Calculated properties

Within r2SCAN, Mo on Al's site in wurtzite AlN (space group P63mc) (net spin 0 μB at charge +3 and 1 μB at charge +2) (remark: this method missed its lab check) is found to have a transition level above valence band (+3/+2) of 0.59 eV and a transition level below conduction band (+3/+2) of 4.32 eV.
Within r2SCAN, Sb on Hf's site in HfSiO4 (space group I41/amd) (net spin 1 μB at charge -2 and 0 μB at charge -3) (remark: one charge is never the lowest (negative U); this method missed its lab check) is found to have a transition level above valence band (-2/-3) of 5.61 eV and a transition level below conduction band (-2/-3) of 0.39 eV.
Within r2SCAN with HSE06 band edges, Pd replacing B in Al$_7$BN$_8$ (space group Cm, monoclinic) (an ordered alloy) (remark: less sure for a partly filled d or f shell; the host's gap may be too narrow) is found to have a transition level above valence band (-2/-3) of 4.06 eV and a transition level below conduction band (-2/-3) of 1.03 eV.
Pb replacing Mg in ordered Mg$_{0.5}$Zn$_{0.5}$Se (space group P-4m2, tetragonal) (an ordered alloy) was studied in G0W0 from r2SCAN + r2SCAN+rVV10 relaxation energies (remark: spin-orbit coupling matters here, and is left out; the host's gap may be too narrow; not converged with the cell's size; not checked against measurements), where its transition level above valence band (+2/+1) equals 0.86 eV and its transition level above valence band (+1/0) equals 1.47 eV.
The divacancy (Vac$_{\mathrm{C}}$–Vac$_{\mathrm{C}}$) in diamond (C) (net spin 2 μB at charge 0 and 1 μB at charge -1) was studied in HSE06 (remark: the spin is unsure; may be a broken-symmetry spin state), where its transition level above valence band (0/-1) equals 2.33 eV and its transition level below conduction band (0/-1) equals 2.97 eV.
Within DD-RSH-CAM, an interstitial Ag atom in stibnite Sb$_2$S$_3$ (remark: a lower state may be missing; less sure for a partly filled d or f shell; this method missed its lab check) is found to have a transition level above valence band (+3/+1) of 0.35 eV, a transition level below conduction band (+3/+1) of 1.47 eV, a transition level above valence band (+1/-1) of 1.39 eV and a transition level below conduction band (+1/-1) of 0.42 eV.
Within PBEsol on r2SCAN geometries, amorphous SiOₓ (x = 1.75) containing one interstitial Rh atom (mean over cells' lowest sites) (remark: not checked against measurements; the glass is a bond-switching model; charge or spin leaves the guest in some cells; an electronic state is unsure; inside a band) is found to have a transition level above valence band (+3/+1) of -1.18 eV.
a pair of chlorine atoms replacing neighboring sulfur atoms on opposite faces of a free-standing 2H-phase WS$_2$ monolayer was studied in HSE06 (remark: such values missed their lab check), where its transition level above valence band (+2/+1) equals 0.45 eV, its transition level below conduction band (+2/+1) equals 1.92 eV, its transition level relative to the vacuum level (+2/+1) equals -5.67 eV, its transition level above valence band (+1/0) equals 1.32 eV, its transition level below conduction band (+1/0) equals 1.04 eV and its transition level relative to the vacuum level (+1/0) equals -4.80 eV.
Li on In's site in zinc-blende InSb (space group F-43m) was studied in HSE06 + a hydrogenic model with r2SCAN's band mass (remark: an unsure finite-size correction; spin-orbit coupling matters here, and is left out; this method missed its lab check), where its transition level above valence band (0/-1) equals 0.02 eV, its transition level below conduction band (0/-1) equals 0.35 eV, its transition level above valence band (-1/-2) equals 0.07 eV and its transition level below conduction band (-1/-2) equals 0.30 eV.
Ce on Si's site in ZrSiO4 (space group I41/amd) was studied in HSE06 (remark: less sure for a partly filled d or f shell; a charge may not be stable; the host's gap may be too narrow; not checked against measurements), where its transition level above valence band (0/-1) equals 4.57 eV and its transition level below conduction band (0/-1) equals 1.89 eV.
Within r2SCAN, C replacing B in BN (space group F-43m, cubic) (net spin 0 μB at charge +1 and 1 μB at charge 0) (remark: one charge is never the lowest (negative U); this method missed its lab check) is found to have a transition level above valence band (+1/0) of 4.53 eV and a transition level below conduction band (+1/0) of 0.46 eV.
The Ti–H complex (Ti$_{\mathrm{Mg}}$–H$_{\mathrm{i}}$) in MgO (in its lowest form at each charge) was studied in DD-r2SCAN (remark: not checked against measurements), where its transition level above valence band (0/-1) equals 6.64 eV, its pressure coefficient of the transition level's height above the valence band (0/-1) equals 30 meV/GPa and its pressure coefficient of the transition level's depth below the conduction band (0/-1) equals 34 meV/GPa.
Within r2SCAN+rVV10+SOC, an adatom of Zr on free-standing monolayer ZrNCl (β) (remark: depends on the cell's size; a carrier spreads over the cell; the same atoms are lower as another defect; such values missed their lab check) is found to have a transition level above valence band (+2/+1) of 1.29 eV, a transition level below conduction band (+2/+1) of 0.90 eV and a transition level relative to the vacuum level (+2/+1) of -5.66 eV.
The B–Ga complex (B$_{\mathrm{Ga}}$–Ga$_{\mathrm{i}}$) in GaN (in its lowest form at each charge) was studied in HSE06 (remark: not checked against measurements), where its transition level above valence band (+1/0) equals 3.04 eV, its pressure coefficient of the transition level's height above the valence band (+1/0) equals 10 meV/GPa and its pressure coefficient of the transition level's depth below the conduction band (+1/0) equals 28 meV/GPa.
Within HSE06, an interstitial Cr atom in γ-InSe (space group R3m, rhombohedral) (remark: a lower state may be missing; less sure for a partly filled d or f shell; this method missed its lab check) is found to have a transition level above valence band (+2/+1) of 0.33 eV and a transition level below conduction band (+2/+1) of 0.82 eV.
Within HSE06, the vacancy–H complex (Vac$_{\mathrm{N}}$–H$_{\mathrm{i}}$) in beta-Si$_3$N$_4$ (space group P6$_3$/m, hexagonal) (on the N site with 3 Si neighbours at a mean 1.74 Å, net spin 0 μB at charge -2 and 1 μB at charge -3) is found to have a transition level above valence band (-2/-3) of 5.65 eV and a transition level below conduction band (-2/-3) of 0.11 eV.
Bi replacing S in hawleyite (CdS) was studied in G0W0 from r2SCAN + r2SCAN relaxation energies (remark: spin-orbit coupling matters here, and is left out; not converged with the cell's size; not checked against measurements), where its transition level above valence band (0/-1) equals 1.77 eV.
The N–Sn complex (N$_{\mathrm{Ge}}$–Sn$_{\mathrm{Ge}}$) in Ge (net spin 1 μB at charge 0 and 0 μB at charge -1) was studied in HISS (remark: this method missed its lab check), where its transition level above valence band (0/-1) equals 0.48 eV and its transition level below conduction band (0/-1) equals 0.58 eV.
Within r2SCAN, a single interstitial Ni atom in a-Zr$_2$Al$_2$O$_7$ (mean over cells' lowest sites) (remark: not checked against measurements; a learned potential made the glass; charge or spin leaves the guest in some cells) is found to have a transition level above valence band (+1/0) of 3.27 eV and a transition level above valence band (0/-1) of 3.74 eV.
Lu substituting for Mo in free-standing monolayer 2H-MoS$_2$ was studied in dielectric-dependent range-separated hybrid r2SCAN (remark: such values missed their lab check), where its transition level above valence band (-1/-2) equals 2.32 eV, its transition level below conduction band (-1/-2) equals 0.44 eV and its transition level relative to the vacuum level (-1/-2) equals -4.34 eV.
An interstitial Pd atom in ordered PbZr$_{0.5}$Ti$_{0.5}$O$_3$ (space group R3m, rhombohedral) was studied in G0W0 from r2SCAN + r2SCAN relaxation energies (remark: a lower state may be missing; less sure for a partly filled d or f shell; the host's gap is unsure; not converged with the cell's size; not checked against measurements), where its transition level above valence band (+4/+2) equals 0.92 eV.
Within r2SCAN, an interstitial H atom in AlAs (net spin 0 μB at charge +1 and 1 μB at charge 0) (remark: one charge is never the lowest (negative U); this method missed its lab check) is found to have a transition level above valence band (+1/0) of 1.31 eV and a transition level below conduction band (+1/0) of 0.50 eV.
Ta replacing Zr in monoclinic ZrO$_2$ (net spin 0 μB at charge +1 and 1 μB at charge 0) was studied in DD-r2SCAN, where its transition level above valence band (+1/0) equals 4.95 eV and its transition level below conduction band (+1/0) equals 1.06 eV.
Within HSE06, Pt replacing Mo in hexagonal MoTe$_2$ (remark: spin-orbit coupling matters here, and is left out; less sure for a partly filled d or f shell; a charge may not be stable) is found to have a transition level above valence band (0/-1) of 0.82 eV, a transition level below conduction band (0/-1) of 0.39 eV, a transition level above valence band (-1/-2) of 1.05 eV and a transition level below conduction band (-1/-2) of 0.16 eV.
Within DD-r2SCAN, Cu replacing B in c-BAs (in its lowest form at each charge) (remark: the spin is unsure; not checked against measurements) is found to have a transition level above valence band (0/-1) of 0.46 eV, a pressure coefficient of the transition level's height above the valence band (0/-1) of 0 meV/GPa and a pressure coefficient of the transition level's depth below the conduction band (0/-1) of -6 meV/GPa.
Within HSE06 + a hydrogenic model with r2SCAN's band mass, Gd replacing Zn in ordered ZnSe$_{0.25}$S$_{0.75}$ (space group P-43m, cubic) (an ordered alloy) (remark: the host's gap may be too narrow; this method missed its lab check; 4f levels left out) is found to have a transition level above valence band (+1/0) of 3.00 eV and a transition level below conduction band (+1/0) of 0.03 eV.
Within r2SCAN+rVV10 on r2SCAN geometries, an extra Rh atom in amorphous Al2SiO5 (mean over cells' lowest sites) (remark: not checked against measurements; a learned potential made the glass) is found to have a transition level above valence band (+3/+2) of 0.18 eV, a transition level above valence band (+2/+1) of 1.21 eV, a transition level above valence band (+1/0) of 2.49 eV and a transition level above valence band (0/-1) of 2.87 eV.
one extra Sc atom in amorphous SiC:H containing 42% H (mean over cells' lowest sites) was studied in r2SCAN+rVV10 on r2SCAN geometries (remark: not checked against measurements; the glass is a bond-switching model; charge or spin leaves the guest in some cells; a charge between them is left out, as it didn't stay on the guest; inside a band), where its transition level above valence band (+3/+1) equals -0.39 eV.
An interstitial C atom in ordered AlSb$_{0.125}$As$_{0.875}$ (space group F-43m, cubic) (an ordered alloy) was studied in DD-RSH-CAM (remark: a lower state may be missing; a charge may not be stable; this method missed its lab check), where its transition level above valence band (0/-1) equals 1.43 eV and its transition level below conduction band (0/-1) equals 0.36 eV.
a single interstitial Au atom in a-La$_2$O$_3$ (mean over cells' lowest sites) was studied in DD-PBE0 on r2SCAN geometries (remark: not checked against measurements; a learned potential made the glass), where its transition level above valence band (+1/-1) equals 3.09 eV.
a single interstitial In atom in a-HfO$_2$ (mean over cells' lowest sites) was studied in r2SCAN+rVV10 on r2SCAN geometries (remark: not checked against measurements; a learned potential made the glass; charge or spin leaves the guest in some cells), where its transition level above valence band (+1/0) equals 3.66 eV.
Cl on P's site in InAl3P4 (space group P-43m) (an ordered alloy) was studied in r2SCAN with HSE06 band edges (remark: the host's gap may be too narrow), where its transition level above valence band (+2/0) equals 1.68 eV and its transition level below conduction band (+2/0) equals 0.73 eV.